Computed values

[r²SCAN] a-InGaZnO4 cooled at a rate of 3 × 10¹² K/s, In atom (neighbours O at 2.05, 2.09, 2.12, 2.18 and 2.19 Å; nearest metal In at 3.08 Å; 2.38 Å from the defect) at an O vacancy (charge +2; the missing O was bonded to 2 In, 1 Ga and 1 Zn; nearest metals In at 2.4 Å, In at 2.5 Å, Zn at 2.5 Å, Ga at 2.9 Å and Ga at 3.4 Å) (remark: such values missed their lab check, which had only other elements; a learned potential made the glass): ¹¹⁵In NQCC (C_Q) = 356 MHz, EFG asymmetry parameter η = 0.69